First-principles data

1. tetragonal CsAgZnTe2 [#119]: r2SCAN+rVV10 ΔHf -0.67 eV/atom